Simulation summary

ωB97M-V//ωB97X-D3(BJ) run on gas-phase dissociative electron attachment e⁻ + Ni(OH)(acac) → Ni(acac) + OH⁻, acac: acetylacetonato (remark: not checked against measurements) finished: 0 K thermochemical limit for the reaction = 1.83 eV
CCSD(T)//ωB97X-D3(BJ) run on gas-phase dissociative electron attachment e⁻ + n-C6H14 → CH3CH2CH2CH2CH2 + CH3⁻, parent molecule: hexane (remark: not checked against measurements) finished: 0 K thermochemical limit for the reaction = 3.72 eV
CCSD(T)//ωB97X-D3(BJ) run on the gas-phase dissociative ionization e⁻ + OsO3 → OsO2 + O⁺ + 2 e⁻ (remark: not checked against measurements; a large triples correction) finished: 0 K thermochemical limit for the reaction = 19.71 eV
ωB97M-V//ωB97X-D3(BJ) run on the gas-phase dissociative electron attachment e⁻ + NiCl(NH2) → NiCl + NH2⁻ (remark: not checked against measurements; an electronic state is unsure) finished: 0 K thermochemical limit for the reaction = 2.37 eV
PBE0-D3(BJ)//ωB97X-D3(BJ) run on gas-phase ion-pair formation e⁻ + triaz → (CH3)2CHNNN⁻ + iPr⁺ + e⁻, parent molecule: the neutral radical of the 1,3-diisopropyltriazenido ligand (remark: not checked against measurements) finished: 0 K thermochemical limit for the reaction = 8.00 eV
PBE0-D3(BJ)//ωB97X-D3(BJ) run on gas-phase ion-pair formation e⁻ + c-Si6H12 → H11Si6⁺ (SMILES [SiH]1[SiH2][SiH2][SiH2][SiH2][SiH2]1) + H⁻ + e⁻, parent molecule: cyclohexasilane (remark: not checked against measurements) finished: 0 K thermochemical limit for the reaction = 9.35 eV
ωB97M-V//ωB97X-D3(BJ) run on the gas-phase dissociative ionization e⁻ + Mo(EtCp)2H → Mo(EtCp)2 + H⁺ + 2 e⁻ (remark: not checked against measurements) finished: 0 K thermochemical limit for the reaction = 16.09 eV
ωB97M-V//ωB97X-D3(BJ) run on gas-phase dissociative electron attachment e⁻ + ZnCl(dmae) → ZnCl + dmae⁻, dmae: 2-dimethylaminoethoxo (remark: not checked against measurements) finished: 0 K thermochemical limit for the reaction = 2.50 eV
r2SCAN-D4//ωB97X-D3(BJ) run on Br atom elimination from PtBr2 upon gas-phase electron capture to leave the PtBr⁻ anion (remark: not checked against measurements) finished: 0 K thermochemical limit for the reaction = 1.34 eV
B2GP-PLYP-D3(BJ)//ωB97X-D3(BJ) run on gas-phase dissociative electron attachment e⁻ + Si(OMe)3(O2CH) → Si(OMe)3⁻ + O2CH (remark: not checked against measurements) finished: 0 K thermochemical limit for the reaction = 4.33 eV
PBE0-D3(BJ)//ωB97X-D3(BJ) run on gas-phase dissociative ionization e⁻ + Sb(OEt) → Sb⁺ + OEt + 2 e⁻ (remark: not checked against measurements; an atom's spin-orbit lowering may be too small; a structure keeps a stray imaginary mode) finished: 0 K thermochemical limit for the reaction = 11.11 eV
CCSD(T)//ωB97X-D3(BJ) run on the gas-phase ion-pair formation e⁻ + CoOI → CoI⁺ + O⁻ + e⁻ (remark: not checked against measurements) finished: 0 K thermochemical limit for the reaction = 11.27 eV
PBE0-D3(BJ)//ωB97X-D3(BJ) run on gas-phase dissociative ionization e⁻ + AlMeI2 → AlI2⁺ + CH3 + 2 e⁻ (remark: not checked against measurements) finished: 0 K thermochemical limit for the reaction = 10.54 eV
ωB97M-V//ωB97X-D3(BJ) run on the gas-phase dissociative ionization e⁻ + ZnMe(nBu) → ZnMe + nBu⁺ (rearranged) + 2 e⁻ (remark: not checked against measurements) finished: 0 K thermochemical limit for the reaction = 9.89 eV
r2SCAN-D4//ωB97X-D3(BJ) run on gas-phase dissociative electron attachment e⁻ + MoCl3(NEt2) → MoCl2(NEt2)⁻ + Cl (remark: not checked against measurements) finished: 0 K thermochemical limit for the reaction = 2.45 eV
CCSD(T)//ωB97X-D3(BJ) run on gas-phase dissociative ionization e⁻ + nBuSH → nPr + CH2SH⁺ + 2 e⁻, parent molecule: 1-butanethiol (remark: not checked against measurements) finished: 0 K thermochemical limit for the reaction = 11.03 eV